DFT results

1. PbSnSSe (Cm), P$_{Se}$ center (next to 2 Pb and 3 Sn), sublattice concentration 1/6: r2SCAN+rVV10 ΔE$_{sub}$ 1.78 eV
2. LaAuS$_2$ (R-3m): GGA-PBEsol calculated max. energy gap near E$_F$ 2.118 eV, calculated gap between the highest occupied and lowest unoccupied levels 2.118 eV